Computed values

Within HSE06+D3, monoclinic SbSeCl in C2/m, monoclinic ((100) in-plane biaxial strain of +1%) is found to have an a-axis lattice constant of 12.70 angstrom, a b-axis length of 3.982 angstrom, a c of 8.697 angstrom, a density of 4.576 g cm⁻³, an avg. NN distance rNN of 2.664 angstrom and a distance from selenium to the closest atom in its first coordination shell of 2.598 angstrom.